DFT results

With DFT-HSE06, we obtain for monoclinic Cu2HgAl2S5 (Cm, monoclinic) (Cm atomic arrangement with 53% mixed pairs) (remark: doubtful: it includes the strain energy of another functional's geometry) an energy difference ΔE with respect to the Cm arrangement having 68% dissimilar-atom pairs of 65.26 meV per atom.